PBEsol ΔSCF on r²SCAN+rVV10 geometries predicts that a C atom (in a molecule with no bond to the surface; bonded to 2 H and 2 C; one of 2 alike) of intact adsorbed BuPO3H2 on CH3-functionalized a-SiO2 with 4.1 Si-CH3 sites per nm² (θ = 0.69 nm⁻²) (remark: not checked against measurements; one small patch, and a learned potential made the glass) has a core-level C 1s binding-energy shift (relative to C bonded to 2 H and 2 C in gaseous BuPO3H2, a mean over 2 such atoms) of -0.98 eV. HSE06 ΔSCF on r²SCAN+rVV10 geometries gives a C atom (bonded to 2 H and 2 C; one of 2 alike) of intact adsorbed BuSH on hydroxylated m-HfO2(-111) with terminal and bridging OH coverages of 2.3 and 2.3 nm⁻² (θ = 0.76 nm⁻²) (remark: not checked against measurements) a core-level C 1s binding-energy shift (relative to C bonded to 2 H and 2 C in gaseous BuSH, the lower in binding energy of 2 such) of -0.77 eV.